Compound & Theory & Remark & Enthalpy of reaction at 298 K [kJ/mol] \\
\hline
the gas-phase abstraction Ru(MeCp)2 + O → Ru(cyclo[C(CH2)CHCHCHCH])(MeCp) + OH & r²SCAN-D4//ωB97X-D3(BJ) & the same calculation in ωB97M-V missed its lab check on transition metals' reaction enthalpies & -70.3 \\
the gas-phase protolysis In(CH3)2I + HI → In(CH3)I2 + CH4 & PBE0-D3(BJ)//ωB97X-D3(BJ) & - & -161.0 \\